SrHOI (P6_3mc), (11-20) surface, 10.5 Å thick by HSE06 => distance between the film's outermost nuclei 9.731 Å, shortest distance between two atoms 0.960 Å
KInSbH (R3m), (11-20) surface, 13.6 Å thick by HSE06 => distance between the film's outermost nuclei 12.12 Å, shortest distance between two atoms 1.815 Å
Na2ZnPH (P2_1/m), (100) surface, 6.0 Å thick by HSE06 => distance between the film's outermost nuclei 4.559 Å, shortest distance between two atoms 1.731 Å
SrHOBr (P6_3mc), (11-20) surface, 6.2 Å thick by HSE06 => distance between the film's outermost nuclei 5.056 Å, shortest distance between two atoms 0.959 Å
Ti4CoAl3 intermetallic (Cm), (010) surface, 6.0 Å thick by r²SCAN (remark: doubtful: the cells may differ in a second way, such as a distortion that only some of them made, so their differences needn't come from the stated change) => distance between the film's outermost nuclei 5.292 Å
Cs2NH5 (Cm), (010) surface, 10.9 Å thick by HSE06 => distance between the film's outermost nuclei 10.56 Å, shortest distance between two atoms 1.014 Å
KH2MnPO5 (Pmn2_1), (100) surface, 8.5 Å thick by r²SCAN (remark: not the ground state) => distance between the film's outermost nuclei 7.854 Å, shortest distance between two atoms 0.977 Å
Na2PdH6 (sodium palladium hydride) (Fm-3m), (111) surface, 16.7 Å thick by HSE06 => distance between the film's outermost nuclei 14.53 Å, shortest distance between two atoms 1.616 Å
K5H3F2 (C2/m), (010) surface, 3.8 Å thick by r²SCAN => distance between the film's outermost nuclei 2.395 Å, shortest distance between two atoms 2.488 Å
IrAlO4 (iridium aluminum oxide) (Cmmm), (100) surface, 6.2 Å thick by r²SCAN => distance between the film's outermost nuclei 5.627 Å, shortest distance between two atoms 1.739 Å
Ag5Al2 (R-3m), (10-11) surface, 7.5 Å film by r²SCAN (remark: doubtful: the cells may differ in a second way, such as a distortion that only some of them made, so their differences needn't come from the stated change) => distance between the film's outermost nuclei 7.805 Å
Ba4N2HBr (R-3m), (11-20) surface, 4.0 Å thick by r²SCAN => distance between the film's outermost nuclei 2.612 Å, shortest distance between two atoms 2.471 Å